DFT results

NaBa2Sr2Ta3O12 (Fmmm) was studied in DFT-r2SCAN, where its m_e* equals 0.80 m_0.
orthorhombic Rb2PdSSe (Imm2) was studied in mBEEF, where its m_e* equals 0.80 m_0.
monoclinic Sc2Ge2Se5 (Cm) was studied in r2SCAN+SOC (remark: doubtful), where its m_e* equals 0.82 m_0.
Within DFT-PBEsol, La10N2O4Se7S (Cm) is found to have a m_e* of 1.20 m_0.
Within DFT-PBEsol, CsBr2F (P4/mmm) is found to have a m_e* of 0.35 m_0.
Cs2BaCd2O4 (C2/m) was studied in DFT-r2SCAN, where its m_e* equals 0.41 m_0.
Within rVV10, monoclinic ZrSnS4 (C2/m) (remark: doubtful: differences from other cells or methods may come from unequal k-meshes, smearings or other settings) is found to have a m_e* of 0.83 m_0.
rhombohedral CsPbAs (R3m) was studied in r2SCAN+rVV10, where its m_e* equals 0.50 m_0.
Within DFT-r2SCAN, monoclinic Zn2CdHgTe2Se2 (C2) is found to have a m_e* of 0.08 m_0.
monoclinic Fr5Br2I3 (C2/m) was studied in DFT-PBEsol, where its m_e* equals 0.31 m_0.
Within MGGAC, monoclinic Ca2MoO5 (C2) (remark: doubtful) is found to have a m_e* of 7.94 m_0.
Within mTASK, monoclinic Hf3ZrS2Se6 (Pm) (remark: doubtful) is found to have a m_e* of 0.55 m_0.
Within DFT-r2SCAN, ZrTeHI (R3m) is found to have a m_e* of 0.66 m_0.
monoclinic NaLi2Ca6N3Te3 (C2/m) was studied in DFT-r2SCAN, where its m_e* equals 0.35 m_0.
tetragonal Al2S2Se (I4_1md) was studied in DFT-PBEsol, where its m_e* equals 0.35 m_0.
trigonal Ba2SH2 (P-3m1) was studied in DFT (LDA), where its m_e* equals 0.66 m_0.